{"formula": "YNi₂Zn₄", "sg": "I4/mmm, No. 139", "xc": "SevenNet-l3i5 (machine-learned potential)", "bulk modulus B0 [GPa]": 100}
{"formula": "ZrTaRu2", "sg": "P4/mmm", "xc": "PET-OMat-S (machine-learned potential)", "bulk modulus B0 [GPa]": 197}
{"formula": "YZrAs₂", "sg": "R3̄m, No. 166", "xc": "PET-OMAD-S (machine-learned potential)", "bulk modulus B0 [GPa]": 108}
{"formula": "AuRhSe₂", "sg": "R3̄m, No. 166", "xc": "PET-OMAD-S (machine-learned potential)", "bulk modulus B0 [GPa]": 88}
{"formula": "Mg₅CdIr₄Ag₂", "sg": "I4/mmm, No. 139", "xc": "SevenNet-0 (machine-learned potential)", "bulk modulus B0 [GPa]": 108}
{"formula": "CaBePH", "sg": "P3m1, No. 156", "xc": "MACE-MPA-0 (machine-learned potential)", "bulk modulus B0 [GPa]": 68}
{"formula": "Mo₂Co₅NiAl₄", "sg": "I4/mmm, No. 139", "xc": "r²SCAN", "bulk modulus B0 [GPa]": 220}
{"formula": "LiRhNiIn", "sg": "F4̄3m, No. 216", "xc": "GGA-PBEsol", "bulk modulus B0 [GPa]": 131}
{"formula": "CaMgLa2", "sg": "Fm-3m", "xc": "MACE-MPA-0 (machine-learned potential)", "bulk modulus B0 [GPa]": 31}
{"formula": "SrPdMg", "sg": "P-6m2", "xc": "SevenNet-l3i5 (machine-learned potential)", "bulk modulus B0 [GPa]": 37}
{"formula": "LiBiSSe", "sg": "R3m, No. 160", "xc": "PET-OMAD-S (machine-learned potential)", "bulk modulus B0 [GPa]": 41}
{"formula": "SrMg₆Ga₂", "sg": "P4/mmm, No. 123", "xc": "PET-OMat-S (machine-learned potential)", "bulk modulus B0 [GPa]": 37}
{"formula": "InFeB2O6", "sg": "R-3", "xc": "MACE-MPA-0 (machine-learned potential)", "remark": "not the ground state", "bulk modulus B0 [GPa]": 152}
{"formula": "BaRaCaSO₆", "sg": "F4̄3m, No. 216", "xc": "PET-MAD-S 1.6 (machine-learned potential)", "bulk modulus B0 [GPa]": 128}
{"formula": "Ta₈In", "sg": "I4/mmm, No. 139", "xc": "PET-OMat-S (machine-learned potential)", "bulk modulus B0 [GPa]": 168}
{"formula": "Au₂NiGa", "sg": "P4/mmm, No. 123", "xc": "GGA-PBEsol", "bulk modulus B0 [GPa]": 169}
{"formula": "BaCaZn₂Si₂", "sg": "P3̄m1, No. 164", "xc": "PET-OMAD-S (machine-learned potential)", "bulk modulus B0 [GPa]": 50}
{"formula": "LiFeZrSnO6", "sg": "R3", "xc": "MACE-MPA-0 (machine-learned potential)", "remark": "not the ground state", "bulk modulus B0 [GPa]": 128}
{"formula": "BaAuSn", "sg": "P6₃/mmc, No. 194", "xc": "GGA-PBEsol", "bulk modulus B0 [GPa]": 47}
{"formula": "Co₅Ir", "sg": "C2/m, No. 12", "xc": "MACE-MPA-0 (machine-learned potential)", "bulk modulus B0 [GPa]": 219}
{"formula": "Na₅PS", "sg": "P4/mmm, No. 123", "xc": "SOGGA", "bulk modulus B0 [GPa]": 29}
{"formula": "Rb2CdF2Br2", "sg": "I4/mmm", "xc": "B3LYP+SOC", "bulk modulus B0 [GPa]": 16}
{"formula": "CaTaO₃", "sg": "P4/mbm, No. 127", "xc": "HSE", "bulk modulus B0 [GPa]": 185}
{"formula": "Zn₂GeSiSb₄", "sg": "I4̄, No. 82", "xc": "GGA-PBEsol", "bulk modulus B0 [GPa]": 55}
{"formula": "Ta₂Nb₃HfC₆", "sg": "P3m1, No. 156", "xc": "MACE-MPA-0 (machine-learned potential)", "bulk modulus B0 [GPa]": 340}
{"formula": "WRuIrRh", "sg": "Pmmm, No. 47", "xc": "HSE", "bulk modulus B0 [GPa]": 363}
{"formula": "HfWSi", "sg": "Fmmm, No. 69", "xc": "GGA-PBEsol", "bulk modulus B0 [GPa]": 210}
{"formula": "Au₄Al₂Sn₃BiSb₂", "sg": "I4̄2m, No. 121", "xc": "GGA-PBEsol", "bulk modulus B0 [GPa]": 81}
{"formula": "CaMg3Te4", "sg": "P-43m", "xc": "PET-OMat-S (machine-learned potential)", "bulk modulus B0 [GPa]": 31}
{"formula": "ScAl₂Si₂", "sg": "P3̄m1, No. 164", "xc": "LDA", "bulk modulus B0 [GPa]": 90}
{"formula": "Ga3AlPSb3", "sg": "Cm", "xc": "PET-OMat-S (machine-learned potential)", "bulk modulus B0 [GPa]": 51}
{"formula": "Ni4GaGe3", "sg": "Im-3m", "xc": "HSE", "bulk modulus B0 [GPa]": 157}